DFT results

AuRb5O2Te [P4/mmm, No. 123] was studied in PBEsol, where its polarization-averaged long-wavelength refractive index equals 1.866.